Computed values

Q: What does r2SCAN give for tetragonal SrRuO4 (No. 88) (bands: r2scan)?
A: The width W of the frontier d bands is 0.80 eV, the strongest hopping in the frontier d bands is 0.067 eV and the spread of the frontier d orbitals' levels is 0.11 eV.